DFT results

| crystal | space group | system | method | vacuum work function [eV] |
|---|---|---|---|---|
| tetragonal TaRh(101) | P4/mmm | 4.6 Å thick film | HISS+SOC | 4.63 |
| monoclinic Pt3Au2Cu4(100) | C2/m | 16.0 Å thick film | DFT-r2SCAN | 4.85 |